DFT results

RuRhPt₂ [P4mm] by DFT (r2SCAN) → unscreened free-carrier plasma energy ħω_p 6.97 eV, minimum unscreened plasma energy over polarizations 5.55 eV, quasi-static Q_LSPR (−ε1/ε2) at 633 nm 1.0, solar absorptance of an opaque sample 18 %, T_lum (film thickness 10 nm) 11 %, width of the hyperbolic region 0.00 eV
MgNiPd₁₄ [Amm2] by DFT (r2SCAN) → site-resolved magnetic moment (Ni) 1.19 Bohr magnetons
Li2BaSrAsP [P3m1] by hybrid DFT (HSE06) → calculated minimum vertical gap between the valence and conduction bands 1.76 eV, calculated band gap including spin-orbit coupling 1.56 eV
Rh₉Ir₂Pd [P4/mmm] by DFT (r2SCAN) → occupation n_4d per Rh atom 8.1, centroid of the occupied Rh 4d PDOS (EF = 0) -3.15 eV, occupation n_5d per Ir atom 7.8, centroid of the occupied Ir 5d PDOS (EF = 0) -3.71 eV, occupation n_4d per Pd atom 9.1, centroid of the occupied Pd 4d PDOS (EF = 0) -3.50 eV
Sc₃NbCo₄ [I4/mmm] by DFT (r2SCAN) → net spin moment 0.3 μB/atom
La₆As₂PSe₃ [C2/m] by r2SCAN+rVV10 → average Bader charge of La 1.62 e, average Bader charge of As -1.78 e, average Bader charge of P -1.87 e, average Bader charge of Se -1.44 e
Mg₂Pd₉Te [P4/mmm] by DFT (r2SCAN) → electronic density of states N(EF) with SO coupling 0.84 per eV per atom
V₆WSi [Pm-3] by DFT (r2SCAN) (remark: metallic, and in good metals electrons carry most of the heat) → electronic contribution to the thermal conductivity (WF law, PBEsol, 300 K) 11 W/mK, B/G ratio 2.50, longitudinal sound velocity 6.35 km/s, sound velocity vT (shear mode) 3.24 km/s, Debye velocity 3.63 km/s, Debye temperature (ΘD) 455 K, κL,min 1.3 W/mK
Ag3RhF6 [P21/c] by DFT (r2SCAN) → average Bader charge of Ag 0.81 e, average Bader charge of Rh 1.63 e, average Bader charge of F -0.68 e
Au6Zn5Sn [P2/m] by DFT (r2SCAN) → principal component of the electric field gradient at the tin site -7.55 ×10²¹ V/m², asymmetry parameter of the electric field gradient at Sn 0.39
CsAgAu₂Se₂ [C2/m] by r2SCAN+rVV10 shifted to the HSE06 gap → long-wavelength limit of the optical refractive index n∞ 2.47, high-frequency dielectric constant ε∞ 6.08, refractive index at 589 nm 2.69, Δn(λ → ∞) 0.185, birefringence at 589 nm 0.271, lowest photon energy with direct absorption coefficient α_dir ≥ 1 μm⁻¹ 2.55 eV
BaLaAuS3 [Pnma] by r2SCAN+rVV10 → occupation n_5p per Ba atom 6.0, occupied Ba 5p band center relative to the valence band maximum -12.49 eV, occupation n_5d per La atom 1.9, occupation n_4f per La atom 0.2, occupied La 4f band center relative to the valence band maximum -1.36 eV, occupation n_5d per Au atom 9.7